DFT results

formula; space group; theory; remark; result
Hf2N2S; I4/mmm, No. 139; AM05; doubtful; mean electron effective mass 0.30 electron masses
PbCdS2; P4/mmm, No. 123; HSE06; -; theoretical band gap 0.0 eV